DFT results

formula  case  functional  remark  result
a C dangling bond (backed by three C, a C on a Si site of the top layer) near the interface of SiO2 on the polar faces of 4H-SiC (model 4)  0.9 Å into the 4H-SiC from interface 1, the Si face, (0001), of 4H-SiC against SiO2, total charge 0, reaction: C-Cl + H2O → C-OH + HCl  hybrid DFT (HSE06)  one path at one site in one model; the bonds that change differ from those named; not checked against measurements  forward barrier 2.52 eV; reverse barrier 2.19 eV; reaction energy (final less initial state) 0.32 eV
vacant O site near the interface of the HfO2/SiO2 stack on the (110) face of Si  0.5 Å into the amorphous SiO2 from interface 1, the upper (110) face of Si against SiO2, total charge 0, reaction: Si-Si + H2O → Si-OH + H-Si  hybrid DFT (HSE06)  one path at one site in one model; more than one step, with one saddle converged; not checked against measurements  forward barrier 3.14 eV; reverse barrier 3.77 eV
oxygen vacancy near the interface of germanium (001) with GeO2  2.1 Å into the amorphous GeO2 from interface 1, total charge 0, reaction: Ge-Ge + HF → Ge-F + H-Ge  hybrid DFT (HSE06)  one path at one site in one model; the reactants have a lower arrangement; not checked against measurements  forward barrier 2.17 eV; reaction energy (final less initial state) 0.57 eV